First-principles data

Crystal, Case, Functional, Remark, "σ_ideal/σ_ideal,bulk − 1, bulk pulled the same way in its primitive cell [%]"
symmetric [11̄00]-tilt grain boundary on (112̄1) in hcp Ru, "pulled along its normal at 0 K with the lateral lattice held, 40-site bicrystal 4.7 Å across at its narrowest with boundaries 13 Å apart", RPBE, not checked against measurements, -25.1
Σ3 (112)[11̄0] STGB in bcc W, "pulled along its normal at 0 K with the lateral lattice held, 20-site bicrystal 2.7 Å across at its narrowest with boundaries 13 Å apart", PBEsol, not checked against measurements; too small to tell from the scatter between runs, -5.0